Simulation summary

CNH* ⟶ NH* + C* dissociation on the Si-terminated (111) facet of TiSi$_{2}$ (C54 phase) by harmonic transition-state theory on optB88-vdW//rev-vdW-DF2 (remark: the same calculation in rev-vdW-DF2 missed its lab check on barriers; the surface itself rearranges) → log10 k$_{fwd}$ (s⁻¹) at 200 °C 7.7, log10 k$_{fwd}$ (s⁻¹) at 300 °C 8.7, log10 k$_{fwd}$ (s⁻¹) at 400 °C 9.4, log10 of the reverse reaction rate per site in s⁻¹ at unit coverages and 300 °C -1.3
reaction step from MoO$_{2}$Br$_{2}$* and SiH$_{3}$* to MoO$_{2}$Br* and SiH$_{3}$Br* on the Mo(111) facet by RPBE//rev-vdW-DF2 (remark: this method puts whole depositions too far uphill) → reaction energy with each species adsorbed separately 1.37 eV